Calculated properties

CaCu₂Al₂(100) surface in P4/nmm, 8.3 Å film by DFT-PBEsol -> work function 3.90 eV